At the DFT-PBEsol level, tetragonal intermetallic MgY2(110) (space group No. 123) (5.2 Å thin film) shows a D(E) averaged from about 0.2 eV below to about 0.2 eV above EF of 1.648 states/eV per atom. According to DFT-PBEsol, rhombohedral intermetallic Pt2CuIn4(11-20) (space group No. 166) (8.6 Å thin film) has a D(E) averaged from about 0.2 eV below to about 0.2 eV above EF of 0.435 states/eV per atom. At the DFT-r2SCAN level, the (100) surface of tetragonal calcium palladium nickel phosphide (CaPdNiP2) (space group No. 119) (6.0 Å thin film) shows a D(E) averaged from about 0.2 eV below to about 0.2 eV above EF of 0.410 states/eV per atom. At the DFT-PBEsol level, a (001) film of RhPtPd4 (about 13 Å thick (on the ordered crystal's own axes), with Cu for the outermost Pd) shows a D(E) averaged from about 0.2 eV below to about 0.2 eV above EF of 1.888 states/eV per atom, a spin polarisation in the vicinity of the Fermi level of -3.76 % and a largest atomic spin magnetic moment of 0.769 Bohr magnetons.